With r2SCAN+rVV10, we obtain for polar Pca2₁ Hf$_{0.5}$Zr$_{0.5}$O$_2$ containing Lu on 6.25% of cation sites together with compensating O-site vacancies on 1.56% of O sites ((111) film, 0% epitaxial strain, one Hf$_{15}$Zr$_{15}$Lu$_2$O$_{63}$ SQS supercell) an average Z*$_{Born}$(Lu) of 3.86 e, an average Z*$_{Born}$(Hf) of 5.21 e, an average Z*$_{Born}$(Zr) of 5.30 e and an average Z*$_{Born}$(O) of -2.63 e.